Computed values

amorphous Ga-Zn-O with Ga:Zn = 1:1, Ga atom (bonded to 4 O; 3.46 Å from the defect) at an O vacancy (charge 0; the missing O was bonded to 2 Ga and 1 Zn; nearest metals Ga at 1.5 Å, Ga at 1.7 Å, Ga at 3.5 Å, Ga at 3.6 Å and Zn at 3.6 Å) by r2SCAN meta-GGA (remark: such values missed their lab check; a learned potential made the glass; includes a lasting rearrangement of the glass) -> C_Q (e²qQ/h) of ⁷¹Ga -21.9 MHz, quadrupole asymmetry parameter η 0.49
in-plane Hf diffusion along the coincidence interface between Cu(111) and Si-terminated 3C-SiC(111), matched at 13:9 surface cells, rotated by 13.9°, SiC strained by -1.4% and -1.4% by DFT (PBEsol) (remark: the same calculation in r2SCAN missed its lab check; an idealized interface) -> ΔE for moving the solute from its most stable bulk Cu site to the segregation site (negative = downhill) -0.88 eV
otherwise H-covered 3C-SiC(001)-2×1, reaction Cl* + H* → HCl(g) (recombinative desorption) at the two atoms of one dimer (Si-Cl and Si-H), 1.52 nm² cell by HSE06-D3(BJ)//r2SCAN+rVV10 (remark: not checked against measurements) -> net reaction energy to the desorbed, separated products 4.10 eV
pristine Rh(111), ordered monolayer of the phosphonic acid C6H2F5O3P (R-PO(OH)2 → RPO3H* + ½ H2, R = pentafluorophenyl), 2.68 molecules per nm², 1 per cell by rev-vdW-DF2 (remark: this kind of calculation missed its lab check; such tilts were far too large) -> tail-group tilt (from surface normal) 4 degrees
zinc-blende GaAs (F-43m), As-vacancy-assisted migration of As-site Se, path: the lowest for long-range travel, charge +2 by HSE06 hybrid DFT (remark: the pair may not be bound) -> migration energy 2.31 eV
Si–H bond cleavage in SiH2(OH)-H by OH⁻ in aqueous solution, 3 further explicit waters, etchant at 1 mol/L, associative path by B3LYP-D4/C-PCM (remark: this method missed its lab check) -> G(top) − G(bottom) at 25 °C for the two points that set the ωB97M-V barrier 77.4 kJ mol⁻¹
wurtzite GaN, Os(Ga) defect, charge 0, spin 1/2, about Cs symmetry by PBEsol on HSE06 geometries -> total gallium spin population 0.15 electrons, total nitrogen spin population 0.33 electrons, total osmium spin population 0.52 electrons
cubic Y2O3, Cu(Y) defect, on the Y site with 6 O neighbours at a mean 2.28 Å, net spin 2 μB at charge +2 and 1 μB at charge +1 by DD-r2SCAN (remark: the same atoms are lower as another defect; the host also self-traps holes; such barriers missed their lab check, and real ones can be far lower) -> classical hole trapping barrier from configuration-coordinate potential energy curves, defect charge +1 before capture 0.00 eV, activation barrier for capture of a hole at charge +1, Marcus model 0.00 eV
interstitial H in amorphous In-Sb oxide (In:Sb = 5:1), charge +1, as a hydroxyl whose O is bonded to Sb at 2.01 Å, In at 2.23 Å, with the next O 1.79 Å from H by r2SCAN meta-GGA (remark: a learned potential made the glass; this method's wavenumbers just missed their lab check) -> harmonic O-H stretching frequency 3218 cm⁻¹, O–H bond length 0.989 Å, Bader charge of H 0.61 e
amorphous InGaZnO4 cooled from the melt at 270 K/ps, O atom (neighbours Zn at 1.99 Å (which has 5 O), In at 2.15 Å (6 O), In at 2.18 Å (5 O), Zn at 2.50 Å (5 O)), defect-free, quenched sample 2, 1 eV broadening, energy scale calibrated to ZnO's measured peak by r2SCAN with a full core hole (remark: not checked against measurements; a learned potential made the glass) -> oxygen K-edge photoabsorption cross section at peak 1 of 4 1.01 Mb, oxygen K-edge photoabsorption cross section at peak 2 of 4 0.81 Mb, O K-edge absorption cross section at the 3rd of 4 peaks 0.50 Mb, photoabsorption cross-section σ at O K-edge peak 4 of 4 0.36 Mb
bulk ZnO (P63mc) in which phosphorus occupies 6.25% of the zinc positions (impurity density 2.6×10²¹ cm⁻³), periodic array of neutral dopants, at the undoped r2SCAN lattice, site symmetry m, no spin-orbit coupling by LAK on r2SCAN geometries (remark: the same calculation in HSE06 missed its lab check) -> electron optical effective mass 0.664 m_0, unscreened plasma energy ħω_p 2.34 eV
molecular O2 at an interstitial site in a-In-Zn-O (In:Zn atomic ratio 1:1), at a site beside a void where it rests at charge 0 as a triplet O2 molecule, with O bonded to In at 2.58 Å, and O bonded to Zn at 2.19 Å by HISS (remark: a learned potential made the glass; not checked against measurements, and a related check on crystals missed; one site in one model; includes a lasting rearrangement of the glass) -> (-/2-) level's depth below the conduction band minimum 0.52 eV
amorphous In-Ga-Zn oxide (In:Ga:Zn = 2:1:2), O atom (bonded to 2 In and 2 Zn; to 2 In and 1 Zn without the defect; 3.46 Å from the defect) at an O vacancy (charge +2; the missing O was bonded to 1 In, 1 Ga and 1 Zn; nearest metals Ga at 1.9 Å, Zn at 2.0 Å, In at 2.6 Å, Ga at 3.3 Å and Ga at 3.3 Å) by r2SCAN meta-GGA (remark: not checked against measurements; a learned potential made the glass; includes a lasting rearrangement of the glass; without the cell's charged background, about 0.2 eV higher per unit of positive charge; with the core hole its sign may differ) -> O 1s binding energy shift in the initial-state approximation, relative to the O mean in the pristine film -0.25 eV, initial-state contribution to the O 1s binding energy shift, referenced to the same atom with no defect present 0.39 eV
the aqueous cleavage of the Si-O bond of Si(OH)3-OSi(OH)2F (a cluster model of SiO2) by acid hydrolysis with H3O⁺, 3 further explicit waters, etchant at 1 mol/L, associative path by ωB97M-V/SMD//B3LYP-D4 (remark: this method missed its lab check; a structure keeps a stray imaginary mode; probably too high, as the hydronium must stay beside the bond) -> Gibbs free energy barrier at 25 °C (largest rise from the reactants or any preceding minimum) 88.9 kJ mol⁻¹, per-bond log10 TST rate (rate in s⁻¹) for 1 M etchant at T = 25 °C -2.8, log_10 of the second-order transition-state theory rate constant per bond in M⁻¹ s⁻¹ (25 °C, dilute limit) -2.8
TiB2 (P6/mmm), N hopping between interstitial positions, in the fastest direction, along [001], under 1 bar of N2, as if the solution stayed dilute and no compound formed by r2SCAN+rVV10 + harmonic transition-state theory on rescaled r2SCAN geometries and vibrations (remark: not checked against measurements; one hop wasn't confirmed by a DFT saddle, so a barrier may be higher; reaching this path from the most stable site may cost more) -> log₁₀ of the permeability Φ (atoms m⁻¹ s⁻¹) at 100 °C -49.4, log₁₀ of the permeability Φ (atoms m⁻¹ s⁻¹) at 400 °C -19.5, log₁₀ of the permeability Φ (atoms m⁻¹ s⁻¹) at 800 °C -5.6
aqueous conversion of [Ca(C6H5O7)(OH)(H2O)3]²⁻ (distorted capped trigonal prismatic, singlet, ligand bound by 1 alcohol OH and 2 carboxyl O, protonated at coordinated alcohol O) to [Ca(C6H4O7)(H2O)5]²⁻ (capped trigonal prismatic, singlet, ligand bound by 1 alcohol O and 1 carboxyl O), balanced by liquid water; ligand, in any protonation state: citrate by PBE0-D3(BJ)/SMD//B3LYP-D4 with no outer waters (remark: not checked against measurements) -> ΔG°(25 °C) 32.1 kJ mol⁻¹